Computed values

1. RbCN3O6 [P21/c]: DFT (r2SCAN) conduction-band effective mass 20.00 m_e
2. Hg3Tl2S2 [Cmmm, #65]: r²SCAN+rVV10 conduction-band effective mass 0.39 m_e
3. NaSrP [P-62m, #189]: r²SCAN+rVV10 conduction-band effective mass 0.35 m_e
4. CaMn2O4 [Cmcm, #63]: r²SCAN+U conduction-band effective mass 0.78 m_e
5. FrWCl6 [C2/c, #15]: r²SCAN+U+rVV10 conduction-band effective mass 5.40 m_e
6. C26H26N2O3S [P1, #1]: r²SCAN+rVV10 conduction-band effective mass 12.00 m_e
7. AgPH2S4 [P1, #1]: DFT (r2SCAN) conduction-band effective mass 1.80 m_e
8. Ba3Lu2Zn5O11 [F-43m, #216]: DFT (r2SCAN) conduction-band effective mass 0.39 m_e
9. K3CuH4 [Pmmn, #59]: DFT (r2SCAN) conduction-band effective mass 0.72 m_e
10. Ca3BiO3Cl3 [Pnma, #62]: DFT (r2SCAN) conduction-band effective mass 7.80 m_e
11. Ag2CuIBr2 [Cmc2_1, #36]: r²SCAN+rVV10 conduction-band effective mass 0.21 m_e
12. Ba2Cm(BO3)2Cl [P2_1/m, #11]: DFT (r2SCAN) conduction-band effective mass 0.72 m_e
13. KTl2VF6 [P2_1/c, #14]: r²SCAN+U conduction-band effective mass 44.00 m_e
14. Ba7B4S13 [C2/c, #15]: r²SCAN+rVV10 conduction-band effective mass 3.20 m_e
15. Ba3ScGa2O8 [C2/m, #12]: DFT (r2SCAN) conduction-band effective mass 3.30 m_e
16. MnZn2H5 [Imm2, #44]: DFT (r2SCAN) conduction-band effective mass 1.90 m_e
17. CaY2Se4 [Pnma, #62]: r²SCAN+rVV10 conduction-band effective mass 0.47 m_e
18. Rb3SrMg2F9 [P-3m1]: DFT (r2SCAN) conduction-band effective mass 0.49 m_e
19. KSr2YBr8 [P2/m, #10]: r²SCAN+rVV10 conduction-band effective mass 6.70 m_e
20. ZnMnTe2 [P-4m2, #115]: r²SCAN+rVV10 conduction-band effective mass 0.68 m_e
21. Na2YPuO4 [P2/m, #10]: DFT (r2SCAN) conduction-band effective mass 11.00 m_e
22. RbTmSnI6 [P312, #149]: r²SCAN+rVV10 conduction-band effective mass 1.90 m_e
23. CsCmPo2 [R-3m, #166]: r²SCAN+rVV10 conduction-band effective mass 0.56 m_e
24. TlH3F4 [R-3c, #167]: DFT (r2SCAN) conduction-band effective mass 0.73 m_e
25. Tl2MgNpSe4 [P2/m]: r²SCAN+rVV10 conduction-band effective mass 4.00 m_e
26. Ruddlesden-Popper Sr3Mn2O7: r²SCAN+U conduction-band effective mass 0.42 m_e
27. C8H20AuF6N4P [C2/m, #12]: r²SCAN+rVV10 conduction-band effective mass 2.40 m_e
28. CsAg(NO3)2 [C2/m, #12]: DFT (r2SCAN) conduction-band effective mass 4.00 m_e
29. β-silver metavanadate [C2/m, #12]: DFT (r2SCAN) conduction-band effective mass 2.90 m_e
30. C14H18ClNO2 [P-1, #2]: r²SCAN+rVV10 conduction-band effective mass 2.90 m_e
31. GeTe (germanium monotelluride) [Cmcm, #63]: r²SCAN+rVV10 conduction-band effective mass 0.13 m_e
32. M-type yttrium tantalate: DFT (r2SCAN) conduction-band effective mass 1.50 m_e